VAuCs2S4 in Fddd, orthorhombic, Au-197 Mossbauer data by r²SCAN+rVV10 → quadrupole splitting ΔEQ of Au -1.46 mm/s, principal component of the electric field gradient at the gold site -13.8 ×10²¹ V/m², (Vxx − Vyy)/Vzz at the Au site 0.08
IrBrCl2 in C2/m, monoclinic, Ir-193 Mossbauer data by r²SCAN+rVV10 → quadrupole splitting ΔEQ of Ir 0.54 mm/s, principal component of the electric field gradient at the iridium site 3.38 ×10²¹ V/m², (Vxx − Vyy)/Vzz at the Ir site 0.42
AuPbAg2Br8 in P2/m, monoclinic, Au-197 Mossbauer data by r²SCAN+rVV10 → quadrupole splitting ΔEQ of Au -1.68 mm/s, principal component of the electric field gradient at the gold site -15.6 ×10²¹ V/m², (Vxx − Vyy)/Vzz at the Au site 0.31
VRh2Ir in Cmcm, 193Ir Mössbauer spectrum by r²SCAN → quadrupole splitting ΔEQ of Ir 1.33 mm/s, principal component of the electric field gradient at the iridium site 7.51 ×10²¹ V/m², (Vxx − Vyy)/Vzz at the Ir site 0.97